Simulation summary

Crystal	Space group	Theory	Result
Eu2RhCuIn4	Amm2	r2SCAN	number of 5d electrons per europium atom in filled states 1.7; occupied Eu 5d band centre relative to EF -2.83 eV; number of 4f electrons per europium atom in filled states 6.8; occupied Eu 4f band centre relative to EF -0.34 eV; number of 4d electrons per rhodium atom in filled states 8.5; occupied Rh 4d band centre relative to EF -2.12 eV
PdPtBi2	P-3m1	r2SCAN	number of 6p electrons per bismuth atom in filled states 3.1; occupied Bi 6p band centre relative to EF -3.52 eV
Au3Cd	I4/mmm	r2SCAN	number of 5d electrons per gold atom in filled states 9.8; occupied Au 5d band centre relative to EF -4.56 eV; number of 4d electrons per cadmium atom in filled states 10; occupied Cd 4d band centre relative to EF -9.43 eV
C16 Zr2Fe	-	r2SCAN	number of 4d electrons per zirconium atom in filled states 3.2; occupied Zr 4d band centre relative to EF -1.47 eV; number of 3d electrons per iron atom in filled states 6.8; occupied Fe 3d band centre relative to EF -2.33 eV
Ti2MnPd9	P4/mmm	r2SCAN	number of 3d electrons per titanium atom in filled states 2.6; occupied Ti 3d band centre relative to EF -2.54 eV; number of 3d electrons per manganese atom in filled states 5.4; occupied Mn 3d band centre relative to EF -2.97 eV; number of 4d electrons per palladium atom in filled states 9.3; occupied Pd 4d band centre relative to EF -2.98 eV
PbMo2O5(SeO3)2	P-1	r2SCAN+rVV10	number of 4p electrons per selenium atom in filled states 2.1; normalized first moment of the occupied Se 4p projected density of states about the VBM -5.02 eV; number of 2p electrons per oxygen atom in filled states 4.8; normalized first moment of the occupied O 2p projected density of states about the VBM -2.92 eV
C7H7AgO3S	P21/c	r2SCAN+rVV10	number of 2p electrons per oxygen atom in filled states 4.9; normalized first moment of the occupied O 2p projected density of states about the VBM -4.01 eV; number of 3p electrons per sulfur atom in filled states 1.4; normalized first moment of the occupied S 3p projected density of states about the VBM -7.20 eV
Ba3Ni4Ga2	C2/m	r2SCAN	number of 5p electrons per barium atom in filled states 6.0; occupied Ba 5p band centre relative to EF -13.91 eV; number of 3d electrons per nickel atom in filled states 9.0; occupied Ni 3d band centre relative to EF -1.59 eV; number of 4s electrons per gallium atom in filled states 1.5; occupied Ga 4s band centre relative to EF -6.67 eV
Sr6PtAu2	Pnnm	r2SCAN	number of 5d electrons per platinum atom in filled states 9.6; occupied Pt 5d band centre relative to EF -2.93 eV; number of 5d electrons per gold atom in filled states 9.9; occupied Au 5d band centre relative to EF -4.82 eV
C9H13N3O4	P-1	r2SCAN+rVV10	number of 2p electrons per nitrogen atom in filled states 3.8; normalized first moment of the occupied N 2p projected density of states about the VBM -5.19 eV
Ti3CuZn12	P4/mmm	r2SCAN	number of 3d electrons per titanium atom in filled states 3.5; occupied Ti 3d band centre relative to EF -1.27 eV; number of 3d electrons per copper atom in filled states 9.8; occupied Cu 3d band centre relative to EF -3.60 eV; number of 3d electrons per zinc atom in filled states 10; occupied Zn 3d band centre relative to EF -7.46 eV
La4GeBi2	I-42d	r2SCAN+rVV10	number of 4p electrons per germanium atom in filled states 3.0; occupied Ge 4p band centre relative to EF -1.63 eV; number of 6s electrons per bismuth atom in filled states 1.6; occupied Bi 6s band centre relative to EF -10.88 eV; number of 6p electrons per bismuth atom in filled states 3.6; occupied Bi 6p band centre relative to EF -2.46 eV
CrTaO5	Pnma	r2SCAN+U	number of 3d electrons per chromium atom in filled states 3.9; occupied Cr 3d band centre relative to EF -5.04 eV; number of 5d electrons per tantalum atom in filled states 2.3; occupied Ta 5d band centre relative to EF -5.40 eV; number of 2p electrons per oxygen atom in filled states 4.8; occupied O 2p band centre relative to EF -4.18 eV
Sr2RhAu3In4	P-4m2	r2SCAN	number of 5p electrons per indium atom in filled states 2.4; occupied In 5p band centre relative to EF -2.77 eV
TlBiMg2O6	R3	r2SCAN	number of 6s electrons per thallium atom in filled states 0.8; normalized first moment of the occupied Tl 6s projected density of states about the VBM -4.99 eV; number of 6p electrons per thallium atom in filled states 0.7; normalized first moment of the occupied Tl 6p projected density of states about the VBM -2.69 eV; number of 6s electrons per bismuth atom in filled states 1.0; normalized first moment of the occupied Bi 6s projected density of states about the VBM -8.39 eV
TiCuAu2	Pmmn	r2SCAN	number of 3d electrons per titanium atom in filled states 2.9; occupied Ti 3d band centre relative to EF -2.27 eV; number of 3d electrons per copper atom in filled states 9.7; occupied Cu 3d band centre relative to EF -2.90 eV; number of 5d electrons per gold atom in filled states 9.6; occupied Au 5d band centre relative to EF -5.33 eV
Ra2GdOsO6	Fm-3m	r2SCAN	number of 5d electrons per gadolinium atom in filled states 1.4; normalized first moment of the occupied Gd 5d projected density of states about the VBM -4.05 eV; number of 4f electrons per gadolinium atom in filled states 7.1; normalized first moment of the occupied Gd 4f projected density of states about the VBM -3.54 eV; number of 5d electrons per osmium atom in filled states 5.3; normalized first moment of the occupied Os 5d projected density of states about the VBM -4.38 eV
Sc6SnSe5	C2/m	r2SCAN	number of 4p electrons per selenium atom in filled states 4.8; occupied Se 4p band centre relative to EF -5.15 eV
CuGaSeS	Cc	r2SCAN	number of 3d electrons per copper atom in filled states 9.8; normalized first moment of the occupied Cu 3d projected density of states about the VBM -1.87 eV; number of 4s electrons per gallium atom in filled states 1.0; normalized first moment of the occupied Ga 4s projected density of states about the VBM -8.27 eV; number of 4p electrons per gallium atom in filled states 1.7; number of 4p electrons per selenium atom in filled states 4.6
VGaAl2	I4/mmm	r2SCAN	number of 3p electrons per aluminum atom in filled states 2.2; occupied Al 3p band centre relative to EF -4.16 eV
V2Te2O7F2	P-1	r2SCAN+U+rVV10	number of 2p electrons per oxygen atom in filled states 4.8; normalized first moment of the occupied O 2p projected density of states about the VBM -3.75 eV; number of 2p electrons per fluorine atom in filled states 5.6; normalized first moment of the occupied F 2p projected density of states about the VBM -4.91 eV
Gd2TeSe2	Immm	r2SCAN+rVV10	number of 5d electrons per gadolinium atom in filled states 1.8; number of 4f electrons per gadolinium atom in filled states 7.1; normalized first moment of the occupied Gd 4f projected density of states about the VBM -4.71 eV; number of 5s electrons per tellurium atom in filled states 1.7; normalized first moment of the occupied Te 5s projected density of states about the VBM -9.87 eV; number of 5p electrons per tellurium atom in filled states 4.6
Sr3GeO5	I4/mcm	r2SCAN	number of 4s electrons per germanium atom in filled states 0.5; normalized first moment of the occupied Ge 4s projected density of states about the VBM -7.48 eV; number of 4p electrons per germanium atom in filled states 1.0; normalized first moment of the occupied Ge 4p projected density of states about the VBM -4.76 eV; number of 2p electrons per oxygen atom in filled states 5.2; normalized first moment of the occupied O 2p projected density of states about the VBM -2.63 eV
Rb2GeBr6	Fm-3m	r2SCAN+rVV10	number of 4p electrons per rubidium atom in filled states 6.0; normalized first moment of the occupied Rb 4p projected density of states about the VBM -9.32 eV; number of 4s electrons per germanium atom in filled states 1.3; normalized first moment of the occupied Ge 4s projected density of states about the VBM -8.81 eV; number of 4p electrons per germanium atom in filled states 2.1; number of 4p electrons per bromine atom in filled states 5.4
ordered Rb0.5K0.5BBr4	R-3	r2SCAN+rVV10	number of 4p electrons per rubidium atom in filled states 6.0; normalized first moment of the occupied Rb 4p projected density of states about the VBM -9.11 eV; number of 3p electrons per potassium atom in filled states 6.0; normalized first moment of the occupied K 3p projected density of states about the VBM -12.21 eV; number of 2p electrons per boron atom in filled states 2.2; number of 4p electrons per bromine atom in filled states 5.3
Mg3Fe2Si3O12 garnet	-	r2SCAN+U	number of 3d electrons per iron atom in filled states 5.6; normalized first moment of the occupied Fe 3d projected density of states about the VBM -5.56 eV; number of 3p electrons per silicon atom in filled states 0.9; normalized first moment of the occupied Si 3p projected density of states about the VBM -4.49 eV; number of 2p electrons per oxygen atom in filled states 5.2; normalized first moment of the occupied O 2p projected density of states about the VBM -2.93 eV
RbAsIF3	P-1	r2SCAN	number of 5p electrons per iodine atom in filled states 5.5; normalized first moment of the occupied I 5p projected density of states about the VBM -0.73 eV; number of 2p electrons per fluorine atom in filled states 5.6; normalized first moment of the occupied F 2p projected density of states about the VBM -5.24 eV
MgGeWO6	P-31c	r2SCAN	number of 2p electrons per oxygen atom in filled states 5.0; normalized first moment of the occupied O 2p projected density of states about the VBM -2.39 eV
C4H7CdIN2OS2	P21/c	r2SCAN+rVV10	number of 4d electrons per cadmium atom in filled states 10; normalized first moment of the occupied Cd 4d projected density of states about the VBM -7.46 eV; number of 2p electrons per carbon atom in filled states 2.5; normalized first moment of the occupied C 2p projected density of states about the VBM -4.97 eV; number of 2p electrons per oxygen atom in filled states 4.3; normalized first moment of the occupied O 2p projected density of states about the VBM -5.22 eV
PaWO4	I-4m2	r2SCAN+U	number of 2p electrons per oxygen atom in filled states 4.7; normalized first moment of the occupied O 2p projected density of states about the VBM -4.48 eV
Fr2P3	Fmmm	r2SCAN+rVV10	number of 3p electrons per phosphorus atom in filled states 3.8; normalized first moment of the occupied P 3p projected density of states about the VBM -3.37 eV
ordered MnAs0.5P0.5	Pmma	r2SCAN	number of 3p electrons per phosphorus atom in filled states 4.0; occupied P 3p band centre relative to EF -3.80 eV